Simulation summary

| formula | case | functional | remark | electronic reaction energy [eV] | reaction free energy with each gas at 1 bar (200 °C) [eV] | reaction free energy with each gas at 1 bar (300 °C) [eV] | reaction free energy with each gas at 1 bar (400 °C) [eV] |
|---|---|---|---|---|---|---|---|
| reaction W(CO)<sub>6</sub>(g) + 2/3 Si<sub>3</sub>H<sub>8</sub>(g) → WSi<sub>2</sub>(s) + 6 CO(g) + 8/3 H<sub>2</sub>(g) | - | rev-vdW-DF2 | this method missed its lab check, putting depositions too far uphill | 3.50 | -1.19 | -2.07 | -2.95 |
| reaction 2 Ni(tmeda)Cl2(g) + 8/7 SiH3CH3(g) → Ni2Si(s) + 2 tmeda(g) + 1/7 SiCl4(g) + 8/7 CH3(g) + 24/7 HCl(g) | tmeda: tetramethylethylenediamine | rev-vdW-DF2 | this method missed its lab check, putting depositions too far uphill | 1.55 | -1.49 | -2.04 | -2.59 |
| reaction Mo((CH3)3CN)2(N(CH3)2)2(g) + 4 Si2Cl6(g) → MoSi2(s) + 6 SiCl4(g) + 2 CH3C(CH2)CH3(g) + 4 HCN(g) + 5 H2(g) | - | RPBE//rev-vdW-DF2 | this method missed its lab check, putting depositions too far uphill | 5.32 | -4.02 | -5.63 | -7.24 |
| reaction Ru(acac)3(g) + 33/17 BH3(g) → Ru(s) + 33/17 BH2OC(CH3)(CHC(CH3)(O))(g) + 15/17 CH3CHO(g) + 1.456 C2H4(g) + 0.6176 CO2(g) | acac: acetylacetonate | rev-vdW-DF2 | this method missed its lab check, putting depositions too far uphill | -3.26 | -4.78 | -5.10 | -5.42 |
| reaction Co(CO)3(NO)(g) + 3/2 Al(CH3)2Cl(g) → CoAl(s) + 1/2 AlCl3(g) + HCN(g) + 4 CO(g) + 2 H2(g) + CH4(g) | - | RPBE//rev-vdW-DF2 | this method missed its lab check, putting depositions too far uphill | 2.41 | -1.60 | -2.32 | -3.02 |
| reaction Ru(EtCp)2(g) + SiH3N(CH3)2(g) → RuSi(s) + 2 cyclo[C(CHCH3)CHCHCHCH](g) + CH3NCH2(g) + 3 H2(g) | - | RPBE//rev-vdW-DF2 | this method missed its lab check, putting depositions too far uphill | 2.05 | -1.26 | -1.83 | -2.41 |
| reaction of Mo(PF<sub>3</sub>)<sub>6</sub> vapor with 3 equiv of O<sub>2</sub> gas yielding solid molybdenum and 6 equiv of POF<sub>3</sub> gas | - | RPBE//rev-vdW-DF2 | this method missed its lab check, putting depositions too far uphill | -13.59 | -14.90 | -15.16 | -15.40 |
| reaction 3 Rh(Me-amd)(CO)2(g) + 2 Si2H6(g) → Rh3Si4(s) + 3/2 CH3CHNCH3(g) + 3/2 CH3NCCH2(g) + 3 HCN(g) + 6 CO(g) + 9 H2(g) | Me-amd: N,N'-dimethylacetamidinate | RPBE//rev-vdW-DF2 | this method missed its lab check, putting depositions too far uphill | 5.17 | -6.31 | -8.36 | -10.42 |
| reaction NiCp2(g) + 1/3 Si3H8(g) → NiSi(s) + 2 CpH(g) + 1/3 H2(g) | - | optB88-vdW//rev-vdW-DF2 | this method missed its lab check, putting depositions too far uphill | -2.02 | -2.48 | -2.59 | -2.70 |
| reaction TiBr4(g) + 7/2 [AlI3]2(g) + 13/2 H2(g) → Al3Ti(s) + 4 AlBrI2(g) + 13 HI(g) | - | optB88-vdW//rev-vdW-DF2 | this method missed its lab check, putting depositions too far uphill | 15.64 | 10.54 | 9.59 | 8.67 |
| reaction Rh(C2H4)2Cp(g) + 5/4 (CH3)3CNH2(g) → Rh(s) + 51/8 C2H4(g) + 5/4 HCN(g) | - | RPBE//rev-vdW-DF2 | this method missed its lab check, putting depositions too far uphill | 3.95 | -0.73 | -1.60 | -2.46 |
| reaction Co(CO)<sub>4</sub>(g) + 2/3 Si<sub>3</sub>H<sub>8</sub>(g) → CoSi<sub>2</sub>(s) + 4 CO(g) + 8/3 H<sub>2</sub>(g) | - | RPBE//rev-vdW-DF2 | this method missed its lab check, putting depositions too far uphill | 0.81 | -2.22 | -2.78 | -3.35 |
| reaction Pt(MeCp)(CH3)3(g) + H2(g) → Pt(s) + cyclo[C(CH2)CHCHCHCH](g) + 3 CH4(g) | - | RPBE//rev-vdW-DF2 | this method missed its lab check, putting depositions too far uphill | -2.30 | -3.52 | -3.77 | -4.01 |
| reaction 1/2 [Cu(iPr-amd)]2(g) + 3 Al(CH3)3(g) → CuAl2(s) + Al(iPr-amd)(CH3)2(g) + 7/4 C2H4(g) + 7/2 CH4(g) | iPr-amd: N,N'-diisopropylacetamidinate | RPBE//rev-vdW-DF2 | this method missed its lab check, putting depositions too far uphill | -3.03 | -4.03 | -4.25 | -4.45 |
| reaction Rh(cod)Cp(g) → Rh(s) + 35/4 C(s) + 17/4 CH4(g) | cod: 1,5-cyclooctadiene | rev-vdW-DF2 | this method missed its lab check, putting depositions too far uphill | -5.31 | -7.59 | -8.02 | -8.43 |
| reaction 5 CoSi(s) + Co(acac)2(g) → 3 Co2Si(s) + 2 SiO2(s) + 13/2 C(s) + 7/2 CH4(g) | acac: acetylacetonate | rev-vdW-DF2 | this method missed its lab check, putting depositions too far uphill | -10.74 | -11.93 | -12.14 | -12.33 |
| reaction Ir(CH2CHCHCH2)Cp(g) + 25/2 H2(g) → Ir(s) + 9 CH4(g) | - | RPBE//rev-vdW-DF2 | this method missed its lab check, putting depositions too far uphill | -12.22 | -8.22 | -7.78 | -7.30 |
| the reaction 6 Mo(s) + Si2H6(g) → 2 Mo3Si(s) + 3 H2(g) | - | r2SCAN+rVV10//rev-vdW-DF2 | not checked against measurements | -3.22 | -4.17 | -4.35 | -4.53 |
| reaction 5 Ni(acac)2(g) + 13 Al(C2H5)3(g) → Ni5Al3(s) + 10 Al(C2H5)2(acac)(g) + 19 C2H4(g) + 19/2 H2(g) | acac: acetylacetonate | RPBE//rev-vdW-DF2 | this method missed its lab check, putting depositions too far uphill | -9.83 | -24.17 | -26.65 | -29.11 |
| reaction 3 Ir(acac)3(g) + 10 SiH3Cl(g) → Ir3Si5(s) + 9/2 CH3CHCH2(g) + 5 SiCl2(g) + 9 CH2CO(g) + 9/2 C2H4(g) + 9/2 CO2(g) + 15 H2(g) | acac: acetylacetonate | rev-vdW-DF2 | this method missed its lab check, putting depositions too far uphill | 15.93 | -7.74 | -12.14 | -16.52 |
| the reaction Nb(N(CH3)2)5(g) + 19/2 SiH2Cl2(g) → NbSi2(s) + 4 SiHCl3(g) + 7/2 SiCl2(g) + 5 HCN(g) + 10 H2(g) + 5 CH4(g) | - | optB88-vdW//rev-vdW-DF2 | this method missed its lab check, putting depositions too far uphill | 10.12 | -2.59 | -4.87 | -7.16 |
| the reaction TaCl5(g) + 9 SiH2I2(g) → TaSi2(s) + 9/2 SiI4(g) + 5/2 SiCl2(g) + 9 H2(g) | - | r2SCAN+rVV10//rev-vdW-DF2 | this method missed its lab check, putting depositions too far uphill | 2.81 | -0.23 | -0.78 | -1.35 |